Simulation summary

Crystal & Space group & Case & Theory & Remark & Result \\
\hline
wurtzite ZnTe & P63mc & Cr substituting for Zn, 1 in 18 & r2SCAN & - & total spin moment per cell 4 μB; largest on-site spin moment 3.833 μB \\
Ca$_2$MnSe$_3$ & Cmcm & Cu substitutional on Mn (Cu$_{Mn}$), substitution level 1/6 & PBEsol & - & total spin moment per cell 24 μB; largest on-site spin moment 3.985 μB \\
LuMnO3 & Pnma & Pb substituting for Mn, 12.5% Pb & r²SCAN+rVV10 & - & total spin moment per cell 27 μB; largest on-site spin moment 3.473 μB \\
Sc$_4$InAlN$_6$ & P3m1 & C substitutional on N (C$_{N}$) (site 1 of 6), substitution level 1/24 & PBEsol & doubtful & total spin moment per cell 0.419 μB; largest on-site spin moment 0.122 μB \\
Cs4Au2AsBi & Amm2 & neutral As vacancy, 32-atom cell & AM05 & doubtful & total spin moment per cell 0.266 μB; largest on-site spin moment 0.028 μB \\
beta′-MoO$_3$ & - & Mg substitutional on Mo (Mg$_{Mo}$) (site 1 of 2), substitution level 1/8 & r²SCAN+rVV10 & - & total spin moment per cell 4 μB; largest on-site spin moment 1.469 μB \\
IrNi$_7$ & Fm$\bar{3}$m & Ru substitutional on Ir (Ru$_{Ir}$), substitution level 1/4 & SOGGA & doubtful & total spin moment per cell 18.54 μB \\
CdInAlSe$_4$ & I$\bar{4}$ & P substitutional on Se (P$_{Se}$), substitution level 1/20 & PBEsol & - & total spin moment per cell 1 μB; largest on-site spin moment 0.405 μB \\
In$_6$GaNAs$_6$ & Cm & neutral In-site vacancy (V$_{In}$) (site 5 of 6), 42-atom host supercell & r2SCAN & doubtful & total spin moment per cell 0.375 μB; largest on-site spin moment 0.100 μB \\
SrTiP2O8 & C2/c & Cl substituting for O (site 4 of 4), 6.25% Cl & r2SCAN & - & total spin moment per cell 1 μB; largest on-site spin moment 0.620 μB \\
InGaAl2P4 & R3m & neutral gallium vacancy (V_Ga), 32-atom simulation cell & LDA & doubtful & total spin moment per cell 0.222 μB; largest on-site spin moment 0.043 μB \\
RbAuHgS$_2$ & P$\bar{1}$ & N substitutional on S (N$_{S}$), substitution level 1/12 & PBEsol & - & total spin moment per cell 1 μB; largest on-site spin moment 0.400 μB \\
alpha-FeMoO4 & - & bismuth-for-iron substitution (site 1 of 2), 1 of 4 replaced & r2SCAN & - & total spin moment per cell 11 μB; largest on-site spin moment 3.601 μB \\
HfTi2GeO8 & Cm & Bi substituting for Ti (5-fold site), 1 in 6 & r²SCAN-L & - & total spin moment per cell 1 μB; largest on-site spin moment 0.196 μB \\
chalcopyrite MgSiP$_2$ & I$\bar{4}$2d & Ge substitutional on P (Ge$_{P}$), substitution level 1/20 & r2SCAN & - & total spin moment per cell 1 μB; largest on-site spin moment 0.251 μB \\
MgZn$_5$S$_5$Se & P3m1 & P substitutional on Se (P$_{Se}$), substitution level 1/4 & r2SCAN & doubtful: the moment doesn't fit the electron count, so bands are partly filled on this k-mesh & total spin moment per cell 0.556 μB; largest on-site spin moment 0.167 μB \\